Computed values

CHGNet 0.3.0 (machine-learned potential) run on TiCuGeSi [P4/nmm] finished: average volume per atom = 15 Å3/atom
r²SCAN run on Mn3Cu3Se8 [R-3m], Mn_Cu (q = 0) (4-fold site), 28-atom supercell, referenced to the pure elements finished: formation enthalpy = -1.0 eV